First-principles data

Q: What does r2SCAN give for Ni incorporated on the vanadium sublattice (Ni_V) in Rb2LiVF6 (Fm-3m, #225) (1 out of 4)?
A: The lattice constant a is 8.175 angstrom, the average distance from the impurity site to the 6 nearest atoms is 2.048 angstrom and the lattice volume change on a per-atom basis is -0.046 %.

Q: What does r2SCAN give for vanadium incorporated on the Ta sublattice (next to 12 Co and 4 Ta) in TiTa3Co8 (P-4m2, #115) (1 out of 6)?
A: The lattice constant a is 4.749 angstrom, the unit-cell parameter c is 6.694 angstrom, the average distance from the impurity site to the 16 nearest atoms is 2.797 angstrom and the lattice volume change on a per-atom basis is -1.030 %.

Task: estimate the r2SCAN result for Ta incorporated on the Y sublattice (Ta_Y) in LaYPd6 (P4/mmm, #123) (1 out of 4).
Answer: lattice constant a 4.126 angstrom, unit-cell parameter c 8.270 angstrom, average distance from the impurity site to the 12 nearest atoms 2.803 angstrom and lattice volume change on a per-atom basis -1.576 %

Task: estimate the r2SCAN result for Pb incorporated on the Al sublattice (Pb_Al) (next to 3 Al, 12 Fe and 1 Nb) in NbFe8Al3 (P3m1, #156) (1 out of 9).
Answer: lattice constant a 4.843 angstrom, unit-cell parameter c 7.818 angstrom, average distance from the impurity site to the 16 nearest atoms 2.911 angstrom and lattice volume change on a per-atom basis 2.353 %